Formula & Space group & Case & Functional & Remark & Result \\
\hline
diffusion of the pair of substitutional As and a vacancy on Si sites along the Σ11 (113)[1-10] symmetric tilt grain boundary in fluorite NiSi2 & - & - & r2SCAN & not checked against measurements & migration energy along [1-10] 1.61 eV; migration energy along [33-2] 2.39 eV; lowest activation energy for migration along the boundary minus that in the bulk 0.13 eV; migration barrier in the easiest direction minus the bulk's, plus the segregation energy -0.68 eV \\
ScAl & Pm-3m & vacancy-mediated Ca diffusion, replacing scandium, with a scandium-site vacancy as its partner & PBEsol on r2SCAN geometries & not checked against measurements; the whole cell distorts, so it may depend on the cell's size; an upper bound; activation energies built on it missed their lab check & migration barrier in all three dimensions 1.78 eV; highest saddle-point energy for solute jumps, relative to the most stable solute–vacancy pair 1.32 eV \\
CaF2 & Fm-3m & interstitial Ag diffusion, path: the lowest for long-range travel, charge +1 & r2SCAN & depends on the cell's size; an unconfirmed saddle; not checked against measurements & diffusion barrier 2.19 eV; ΔVm (> 0 if the migration barrier rises under compression) 11.0 Å³; rate of change of the diffusion barrier with equibiaxial tensile strain in the (001) plane, lowest value over orientations -104 meV/%; strain derivative of the migration barrier for biaxial strain in the (001) plane (tensile positive), maximum over orientations -58 meV/%; minimum strain derivative of the migration barrier over orientations, uniaxial stress along [110] (tensile strain positive) -109 meV/%; largest (most positive) strain coefficient of the migration energy among orientations, under uniaxial tension along [110] 78 meV/% \\
NbC & Fm-3m & vacancy-mediated Cr diffusion, replacing niobium, with a niobium-site vacancy as its partner & optB86b-vdW on r2SCAN geometries & not checked against measurements; activation energies built on it missed their lab check & migration barrier in all three dimensions 4.49 eV; highest saddle-point energy for solute jumps, relative to the most stable solute–vacancy pair 3.10 eV \\
NbB2 & P6/mmm & interstitial Sb diffusion & RPBE on r2SCAN geometries & not checked against measurements & Em in the (001) plane 1.80 eV; upper-bound activation energy for migration in three dimensions 4.20 eV; solution energy at the highest saddle point, relative to bulk Sb 15.21 eV; energy of the true interstitial relative to the lowest-energy configuration, in which it occupies a host site 0.27 eV; Em for the direct interstitial mechanism, solute never residing on a host site 4.18 eV \\
Ti3SiC2 & P63/mmc & Na migration by the interstitial mechanism & r2SCAN & not checked against measurements & Em in the (001) plane 0.24 eV; upper-bound activation energy for migration in three dimensions 6.26 eV; solution energy at the highest saddle point, relative to bulk Na 3.93 eV \\
rutile SnO2 & - & interstitial Mn diffusion, path: the lowest for long-range travel along one line, charge +2 & HSE06 & not checked against measurements & diffusion barrier 0.16 eV; ΔVm (> 0 if the migration barrier rises under compression) 0.5 Å³ \\
ZrB2 & P6/mmm & Mg migration by the vacancy mechanism, on Zr's site, paired with a vacancy of Zr & optB86b-vdW on r2SCAN geometries & not checked against measurements; activation energies built on it missed their lab check & Em in the (001) plane 5.22 eV; upper-bound activation energy for migration in three dimensions 8.29 eV; highest saddle-point energy for solute jumps, relative to the most stable solute–vacancy pair 2.18 eV \\